Q: What does rev-vdW-DF2 give for SiH2Cl adsorbed on Si-terminated IrSi(011) (axes b < a < c) precovered with 19.1 Ir per nm² (1.57 nm² cell) (remark: an adsorbed state may be short-lived)?
A: The shortest Si–Ir bond length between adsorbate and surface is 2.30 angstrom, the shortest Cl–Ir bond length between adsorbate and surface is 2.69 angstrom, the Si–H bond length in the adsorbate is 1.49 angstrom and the Si–Cl bond length in the adsorbate is 2.17 angstrom.